Calculated properties

Task: estimate the DFT-r2SCAN result for vacancy-assisted La migration in Cu (space group Fm-3m) (on Cu's site, paired with a vacancy of Cu).
Answer: Bader atomic charge of lanthanum in the transition-state configuration 1.16 e, transition-state lanthanum magnetic moment 0 μB, transition-state relaxation volume 19.2 Å3 and shortest La–Cu separation in the transition-state geometry 2.67 Å

Task: estimate the DFT-r2SCAN result for vacancy-assisted La migration in Al3Ni2 (space group P-3m1) (on Al's site, paired with a vacancy of Al).
Answer: QTAIM charge of La in the ground-state configuration 1.43 e, La magnetic moment in the lowest-energy configuration 0 μB, relaxation volume in the lowest-energy state 3.2 Å3, nearest lanthanum-nickel separation in the lowest-energy state 2.66 Å and nearest lanthanum-aluminum separation in the lowest-energy state 3.15 Å

Q: What does DFT-r2SCAN give for La substituting for Ru in amorphous Ru37Ta37N26 (mean over sites) (remark: a learned potential made the glass)?
A: The QB(La) is 1.01 e, the Bader atomic volume of La is 17.9 Å3, the La magmom is 0 μB and the separation of the lanthanum atom from its closest neighbor is 2.54 Å.

Q: What does DFT-r2SCAN give for vacancy-assisted La migration in TiSi2 (space group Cmcm) (on Si's site, paired with a vacancy of Si, axes a < c < b)?
A: The Bader atomic charge of lanthanum in the transition-state configuration is 0.99 e, the transition-state lanthanum magnetic moment is 0 μB, the transition-state relaxation volume is 18.3 Å3, the shortest La–Ti separation in the transition-state geometry is 2.67 Å and the shortest La–Si separation in the transition-state geometry is 2.87 Å.

Q: What does DFT-r2SCAN give for La on Ir's site in amorphous Ir45Ta55 (mean over sites) (remark: a learned potential made the glass)?
A: The QB(La) is 0.87 e, the Bader atomic volume of La is 18.2 Å3, the La magmom is 0 μB and the separation of the lanthanum atom from its closest neighbor is 2.69 Å.

Q: What does DFT-r2SCAN give for N at the O position neighboring Hf at the La position in A-type La2O3 (charge -2, on the O site with 4 La at 2.37 to 2.45 Å)?
A: The Bader effective charge of an individual La atom at a distance of 3.6 Å from the defect center is 2.07 e, the O Bader charge averaged over 2 atoms located 3.9 Å from the center of the defect is -1.38 e, the Bader effective charge of an individual La atom at a distance of 4.0 Å from the defect center is 2.08 e, the Bader effective charge of an individual O atom at a distance of 4.2 Å from the defect center is -1.44 e, the La Bader charge averaged over 2 atoms located 5.1 Å from the center of the defect is 2.06 e and the La Bader charge averaged over 2 atoms located 5.4 Å from the center of the defect is 2.08 e.

Q: What does DFT-r2SCAN give for La substituting for W in amorphous W36Si14N50 (mean over sites) (remark: a learned potential made the glass)?
A: The QB(La) is 1.65 e, the Bader atomic volume of La is 18.1 Å3, the La magmom is 0 μB and the separation of the lanthanum atom from its closest neighbor is 2.28 Å.